{"compound": "ScTiNi₂Sn₂", "space_group": "P4̄m2", "system": "spin-orbit: if heavy", "method": "the Boltzmann equation for a metal (on r2SCAN's electron-phonon coupling, with PBEsol's spin-orbit correction)", "phonon-limited resistivity at 300 K [μΩ cm]": 74.17, "phonon-limited resistivity at 300 K along the best direction in r2SCAN, with any correction for spin-orbit coupling [μΩ cm]": 68.62, "ratio of the highest to the lowest resistivity by direction in r2SCAN, with any correction for spin-orbit coupling": 1.29, "mean free path of electrons at 300 K in r2SCAN, with any correction for spin-orbit coupling [nm]": 3.2, "Drude lifetime of the electrons at 300 K in r2SCAN, with any correction for spin-orbit coupling [fs]": 9.7, "resistivity at 300 K of a square wire 8 nm wide in r2SCAN, with any correction for spin-orbit coupling [μΩ cm]": 90.0}
{"compound": "(100) TiFe₁₄Al surface", "space_group": "Cmmm", "method": "DFT-r2SCAN", "surface energy [J/m²]": 2.37}
{"compound": "epsilon-lutetium sulfide", "method": "derived from AMSET without the carriers' screening of phonons (r2SCAN's bands fitted to HSE06's, with spin-orbit coupling), and from the phonons' Boltzmann equation (r2SCAN)", "peak figure of merit with holes at 600 K for the lattice scaled from 300 K": 0.073}
{"compound": "Ag₂BeSiTe₄", "space_group": "I4̄", "method": "AMSET without the carriers' screening of phonons (r2SCAN's bands fitted to HSE06's, with spin-orbit coupling)", "mobility of holes at 600 K by AMSET [cm²/(V s)]": 78, "peak power factor with holes at 600 K by AMSET [μW/(cm K²)]": 19.2, "Seebeck coefficient with 10¹⁹ holes per cm³ at 600 K by AMSET [μV/K]": 327, "peak figure of merit with holes at 600 K for an assumed lattice": 0.61, "mobility of holes at 600 K by AMSET along the second-best axis [cm²/(V s)]": 72, "rate at which polar phonons scatter holes in the pure crystal at 600 K [per ps]": 44.4}
{"compound": "(121) Mg₃Nb₂O₈ surface", "space_group": "I4₁/a", "method": "DFT-r2SCAN", "surface energy [J/m²]": 0.94}
{"compound": "PbGe₂O₆", "space_group": "P4₂/mnm", "system": "temperature: 300", "method": "DFT-r2SCAN", "lattice thermal conductivity along c at 300 K by the Boltzmann equation in r2SCAN [W/(m K)]": 11.86}
{"compound": "Cu₃VTe₃Se", "space_group": "R3m", "method": "DFT-r2SCAN", "formation energy [eV per atom]": -0.37}
{"compound": "Zr₆P₂N", "space_group": "C2/m", "method": "r2SCAN, from the optical spectrum", "plasma energy of the free electrons [eV]": 2.92}
{"compound": "sudovikovite (platinum diselenide)", "system": "wavelength: 633, thickness: 10", "method": "DFT-r2SCAN", "remark": "only rough, in a semimetal", "ratio of the second-greatest to the greatest of the three principal plasma energies": 0.81}
{"compound": "pyrochlore lanthanum stannate", "system": "temperature: 300", "method": "Boltzmann equation in the hybrid HSE06", "mean lattice thermal conductivity at 300 K by the Boltzmann equation in HSE06 [W/(m K)]": 6.53, "lattice thermal conductivity in its worst direction at 300 K by the Boltzmann equation in HSE06 [W/(m K)]": 6.53, "ratio of the best direction's lattice thermal conductivity to the worst's at 300 K by the Boltzmann equation in HSE06": 1.00, "mean width of the phonons, as a share of their frequency, at 300 K by the Boltzmann equation in HSE06 [%]": 2.34, "share of the lattice thermal conductivity that is tunnelling between modes at 300 K by the Boltzmann equation in HSE06 [%]": 6.87}
{"compound": "Sr₃Ga₂P₄", "space_group": "Pnnm", "system": "bands: hse06, direction: fastest, kelvin: 600, field: 100, length: 50", "method": "ensemble Monte Carlo (on r2SCAN's valleys corrected by HSE06)", "drift velocity of electrons at 100 kV/cm and 600 K [10⁷ cm/s]": 1.07, "mean energy of electrons at 100 kV/cm and 600 K [eV]": 0.234, "mean velocity of electrons over their first 50 nm at 100 kV/cm and 600 K [10⁷ cm/s]": 1.11, "electron mobility along the field by Monte Carlo at 600 K [cm²/(V s)]": 130}
{"compound": "(152) ordered CdSe₀.₈S₀.₂ surface", "space_group": "Imm2", "method": "r2SCAN+rVV10", "surface energy [J/m²]": 0.49}
{"compound": "Fe₆Ga₂B", "space_group": "Fm3̄m", "method": "DFT-r2SCAN", "bulk modulus [GPa]": 152}
{"compound": "Li₅NbO₅", "space_group": "C2/m", "method": "DFT-r2SCAN", "density [g/cm³]": 3.24, "energy above competing phases [meV/atom]": 10, "cohesive energy [eV/atom]": 5.05}
{"compound": "CdAlSbTe", "space_group": "Pmn21", "method": "DFT-r2SCAN", "volume [Å³ per atom]": 32.0}
{"compound": "gamma-Ba₄Ta₂O₉", "space_group": "P6₃/m", "method": "DFT-r2SCAN", "formation energy [eV per atom]": -3.23}